Computed values

PBE run on InAlO3 (C2/m), (100) slab, d_slab = 12.8 Å finished: surface energy = 0.38 J/m2